r2SCAN-D4//ωB97X-D3(BJ) predicts that the reaction CHF2OCH3(g) + e⁻ → CHF2OCH2⁺(g) + H(g) + 2e⁻ (parent molecule: difluoromethyl methyl ether) has a thermochemical onset at 0 K of 11.93 eV.
CCSD(T)//ωB97X-D3(BJ) predicts that the gas-phase dissociative ionization e⁻ + SnH(OMe)2 → SnH(OMe)⁺ + OCH3 + 2 e⁻ (remark: not checked against measurements) has a thermochemical onset at 0 K of 10.44 eV.
PBE0-D3(BJ)//ωB97X-D3(BJ) gives the gas-phase dipolar dissociation e⁻ + CoH(CO)4 → CoH(CO)3⁻ + CO⁺ + e⁻ (remark: not checked against measurements; the double hybrid and the other functionals disagree) a thermochemical onset at 0 K of 13.76 eV.
ωB97M-V//ωB97X-D3(BJ) gives gas-phase negative ion formation via e⁻ + MoOClI → MoClI + O⁻ (remark: not checked against measurements; unsure, as CCSD(T) disagrees) a thermochemical onset at 0 K of 5.01 eV.
r2SCAN-D4//ωB97X-D3(BJ) predicts that the gas-phase ion-pair formation e⁻ + CMe2 → CMe⁺ + CH3⁻ + e⁻ (remark: not checked against measurements; a ground state's spin is unsure) has a thermochemical onset at 0 K of 12.06 eV.
B2GP-PLYP-D3(BJ)//ωB97X-D3(BJ) predicts that the gas-phase dissociative electron attachment e⁻ + Ta(NtBu)(NMe2)3 → Ta(NtBu)(NMe2)2 + NMe2⁻ (remark: not checked against measurements) has a thermochemical onset at 0 K of 3.65 eV.
ωB97M-V//ωB97X-D3(BJ) predicts that the gas-phase dissociative electron attachment e⁻ + Ga(OiPr) → Ga⁻ + OiPr (remark: not checked against measurements; an atom's spin-orbit lowering may be too small) has a thermochemical onset at 0 K of 3.92 eV.
PBE0-D3(BJ)//ωB97X-D3(BJ) predicts that the gas-phase ion-pair formation e⁻ + In(CF3) → In⁺ + CF3⁻ + e⁻ (remark: not checked against measurements) has a thermochemical onset at 0 K of 6.62 eV.